[DFT (LDA)] CdIrF6 (R-3) (remark: doubtful: the smearing may have much effect on the result): total magnetic moment per atom = 0.1 Bohr magnetons per atom
[r2SCAN-L] Fe8Co4SiGe3 (P-43m): total magnetic moment per atom = 1.3 Bohr magnetons per atom
[DFT-PBEsol] Pb2FeMoO6 (Fm-3m): total magnetic moment per atom = 0.4 Bohr magnetons per atom
[rev-vdW-DF2] VSn3S2Se6 (P3m1): total magnetic moment per atom = 0.1 Bohr magnetons per atom
[HISS] Nb4Mn4Ni4Tl3Ga (P-43m) (remark: not the ground state): total magnetic moment per atom = 0.9 Bohr magnetons per atom
[GAM] RuCo6Ni2 (Immm): total magnetic moment per atom = 1.4 Bohr magnetons per atom
[optB88-vdW+SOC] Co2PtPdNi4 (Pmm2): total magnetic moment per atom = 0.8 Bohr magnetons per atom
[hybrid DFT (HSE06)] TiAg (Imma): total magnetic moment per atom = 0.9 Bohr magnetons per atom
[HSE03] CoPd2 (Cmcm): total magnetic moment per atom = 0.9 Bohr magnetons per atom
[PBEsol+SOC] Hf2VAl (P4/mmm), keeping the Hf2VIn lattice: total magnetic moment per atom = 0.3 Bohr magnetons per atom
[AM05] WCoNi6 (P4/mmm): total magnetic moment per atom = 0.3 Bohr magnetons per atom
[DFT-PBEsol] ZrFeCo4 (F-43m), -3.6% biaxial strain in the (001) plane: total magnetic moment per atom = 1.2 Bohr magnetons per atom